At the DFT (r2SCAN) level, ordered Hg$_{0.4}$Mg$_{0.6}$Te (space group R3m) shows an E$_{form}$ of -0.7 eV atom⁻¹. According to PET-OMat-S (machine-learned potential), Cu$_{2}$ScGeP (space group I4mm) has an E$_{form}$ of -0.5 eV atom⁻¹. According to MS1, Ruddlesden-Popper ZrBa$_{2}$O$_{4}$ has an E$_{form}$ of -3.3 eV atom⁻¹. At the WC level, CaY3Al8 (space group R3m) (remark: doubtful: it includes the strain energy of another functional's geometry) shows an E$_{form}$ of -0.5 eV atom⁻¹. At the DFT (r2SCAN) level, TaSn$_{2}$MnO$_{8}$ (space group Immm) shows an E$_{form}$ of -2.2 eV atom⁻¹. At the SG4 level, HfCdCu$_{2}$Se$_{4}$ (space group P1) (remark: doubtful: it includes the strain energy of another functional's geometry) shows an E$_{form}$ of -0.5 eV atom⁻¹. At the DFT (r2SCAN) level, CuCAsS (space group R3m) shows an E$_{form}$ of 0.7 eV atom⁻¹. At the SCAN level, YbH$_{4}$As$_{2}$ (space group I4$_{1}$/amd) (remark: doubtful: it includes the strain energy of another functional's geometry) shows an E$_{form}$ of -0.3 eV atom⁻¹. At the DFT-PBEsol level, Cs2AgAuS2 (space group P-6m2) shows an E$_{form}$ of -0.6 eV atom⁻¹. According to DFT (r2SCAN), ordered In$_{0.4}$Al$_{0.6}$P (space group R3m) has an E$_{form}$ of -0.6 eV atom⁻¹. According to hybrid DFT (HSE06), CuRu$_{3}$Y$_{2}$ (space group R$\bar{3}$m) (remark: doubtful: it includes the strain energy of another functional's geometry) has an E$_{form}$ of -0.3 eV atom⁻¹. According to MACE-MPA-0 (machine-learned potential), Fe$_{3}$As (space group Pm$\bar{3}$n) has an E$_{form}$ of 0.0 eV atom⁻¹. According to BEEF-vdW, In$_{2}$B$_{2}$As$_{3}$Bi (space group Fmm2) (remark: doubtful: it includes the strain energy of another functional's geometry) has an E$_{form}$ of 0.3 eV atom⁻¹. At the PET-OMat-S (machine-learned potential) level, Al$_{2}$MgSe$_{4}$ (space group Ima2) (Ima2 order) shows an E$_{form}$ of -0.9 eV atom⁻¹. According to DFT-PBEsol, Cu$_{4}$LaBa$_{3}$ (space group P4/mmm) has an E$_{form}$ of 0.1 eV atom⁻¹. At the DFT (LDA) level, Al2In2SbTe3 (space group Imm2) (remark: doubtful: it includes the strain energy of another functional's geometry) shows an E$_{form}$ of -0.2 eV atom⁻¹.